{"formula": "CuGaW2O6", "sg": "R3", "case": "+1.6% biaxial strain in the (0001) plane, other dimensions held", "xc": "MS0", "density of states within about 0.2 eV of the Fermi level [states/eV per atom]": 0.533}
{"formula": "Pd2CuSn", "sg": "P4/mmm", "xc": "HSE", "density of states within about 0.2 eV of the Fermi level [states/eV per atom]": 0.361, "mean Fermi velocity [10⁵ m/s]": 7.136}
{"formula": "Hf2GeN", "sg": "P63/mmc", "xc": "LDA (VWN)", "density of states within about 0.2 eV of the Fermi level [states/eV per atom]": 0.366}
{"formula": "Zr2CoRh", "sg": "P4/mmm", "xc": "GAM", "density of states within about 0.2 eV of the Fermi level [states/eV per atom]": 0.921, "mean Fermi velocity [10⁵ m/s]": 3.314, "spin polarisation near the Fermi level [%]": 22.01, "largest spin moment on one atom [μB]": 1.515}
{"formula": "Mg3Au2Cu", "sg": "Cmmm", "xc": "GGA-PBEsol", "density of states within about 0.2 eV of the Fermi level [states/eV per atom]": 0.280}
{"formula": "B19 MoPt", "case": "applied [010]–[001] shear of +2.4%", "xc": "GGA-PBEsol", "density of states within about 0.2 eV of the Fermi level [states/eV per atom]": 0.734, "mean Fermi velocity [10⁵ m/s]": 3.726, "energy relative to the unstrained cell [meV/atom]": 3.785, "shear stress [GPa]": 3.372}
{"formula": "RhZn2In", "sg": "I-4m2", "xc": "HISS", "density of states within about 0.2 eV of the Fermi level [states/eV per atom]": 0.219, "mean Fermi velocity [10⁵ m/s]": 9.368}
{"formula": "CdI2-type zirconium(IV) telluride", "case": "+3% uniaxial strain parallel to [11-20]", "xc": "LDA (VWN)", "density of states within about 0.2 eV of the Fermi level [states/eV per atom]": 0.307, "mean Fermi velocity [10⁵ m/s]": 4.088}